DFT results

| crystal | space group | case | method | volumetric change [%] |
|---|---|---|---|---|
| MnTe | P6₃/mmc | at 6 gigapascals | GGA-PBEsol | -13.43 |
| KTlTeCl₆ | P4₂/mmc | at 4.5 gigapascals | DFT-LDA | -11.24 |
| Zr₄CAs₄ | I4/mmm | at 1.5 gigapascals | GGA-PBEsol | -1.744 |
| GaAlNP | R3m | at 2.5 gigapascals | r²SCAN | -1.928 |
| MgGeSi₂N₄ | I4̄ | at 8 gigapascals | GGA-PBEsol | -5.124 |
| ordered Sc₀.₂₅Ga₀.₇₅N | P6̄m2 | at 6 gigapascals | GGA-PBE | -3.472 |
| K₅NBr₂ | P4/mmm | at 2 gigapascals | GGA-PBE | -12.12 |
| TaSbO₅ | I4mm | at 10 gigapascals | GGA-PBEsol | -7.553 |